Computed values

With ωB97X-D3(BJ), we obtain for the transition state of the gas-phase oxidative addition WCp2 + HBr → WHCp2Br (singlet-state reaction) a breaking Br–H bond length of 1.44 Å, a Br-H Mayer bond order (breaking bond) of 0.89, a W-Br distance (forming bond) of 2.68 Å, a Mayer bond order (MBO) of the W–Br bond being formed of 0.46, a W-H distance (forming bond) of 2.76 Å and a Mayer bond order (MBO) of the W–H bond being formed of 0.06.